compound & symmetry & system & functional & result \\
\hline
AgMnO$_{3}$ & Cmmm, orthorhombic & - & r²SCAN+U & reflectivity (450 nm) 32 %; reflectivity (550 nm) 33 %; reflectivity (633 nm) 34 %; reflectivity (650 nm) 36 % \\
Cu$_{2}$Ga$_{3}$ & C2/c, monoclinic & - & r2SCAN meta-GGA & d$_{NN}$(Cu–Ga) 2.45 Å \\
SrCuSF & P4/nmm, tetragonal & - & r2SCAN meta-GGA & Bader volume averaged over Sr sites 16.5 Å³; Bader volume averaged over Cu sites 12.8 Å³; Bader volume averaged over S sites 24.2 Å³; Bader volume averaged over F sites 13.5 Å³ \\
Sr$_{4}$Fe$_{3}$RuO$_{12}$ & P4/mmm, tetragonal & - & r²SCAN+U & ω$_{p}$ 0.75 eV; RMS Fermi velocity 2.11 ×10⁵ m/s; ρ·λ 203 ×10⁻¹⁶ Ω m²; minimum plasma frequency 0.71 eV; ħω_p (max) 0.82 eV; best-axis ρλ 192 ×10⁻¹⁶ Ω m² \\
Li$_{2}$Ba$_{3}$V$_{2}$O$_{7}$Cl$_{4}$ & C2/m, monoclinic & - & r2SCAN meta-GGA & hole effective mass along [010] 15 m₀ \\
La$_{3}$Co$_{3}$Sb & P2$_{1}$/m, monoclinic & - & r2SCAN meta-GGA & largest spin magnetic moment in an atom-centered sphere 1.74 Bohr magnetons \\
Cs$_{3}$NaNp$_{2}$S$_{6}$ & C2/m, monoclinic & - & r²SCAN+rVV10 & total magnetic moment per atom 0.00 Bohr magnetons per atom \\
BaLaAl & Cmcm, orthorhombic & - & r2SCAN meta-GGA & 5p orbital population per Ba atom (occupied states) 6.0; normalized first moment of the occupied Ba 5p projected density of states about E$_{F}$ -14.64 eV; 5d orbital population per La atom (occupied states) 2.3; normalized first moment of the occupied La 5d projected density of states about E$_{F}$ -1.12 eV; 4f orbital population per La atom (occupied states) 0.1; normalized first moment of the occupied La 4f projected density of states about E$_{F}$ -0.84 eV \\
Ca$_{2}$Ir$_{2}$Ge & C2/c, monoclinic & - & r2SCAN meta-GGA & V$_{zz}$(Ca) 4.59 ×10²¹ V/m²; quadrupole asymmetry parameter for calcium 0.73; absolute value of eQV_zz/h at the calcium nucleus 4.53 MHz; maximum calcium nuclear quadrupole resonance (NQR) frequency 0.915 MHz; V$_{zz}$(Ge) -11.9 ×10²¹ V/m²; quadrupole asymmetry parameter for germanium 0.39 \\
Y4SiSbTe2 & P2/m & 121Sb Mössbauer spectrum & r²SCAN+rVV10 & δ$_{IS}$ (Sb, rel. to InSb) 1.62 mm/s; Sb quadrupole coupling constant -0.61 mm/s; V$_{zz}$(Sb) 1.39 ×10²¹ V/m²; quadrupole asymmetry parameter for antimony 0.14 \\
K3Ag(SCN)4 & P21/c & - & r2SCAN meta-GGA & Bader volume averaged over K sites 21.6 Å³; Bader volume averaged over Ag sites 23.7 Å³; Bader volume averaged over C sites 12.0 Å³; Bader volume averaged over N sites 22.8 Å³; Bader volume averaged over S sites 29.8 Å³ \\
Ba2AgGaS4 & P21/c & - & r²SCAN+rVV10 & mean Bader charge on silver atoms 0.37 e; mean Bader charge on barium atoms 1.50 e; mean Bader charge on gallium atoms 1.28 e; mean Bader charge on sulfur atoms -1.16 e \\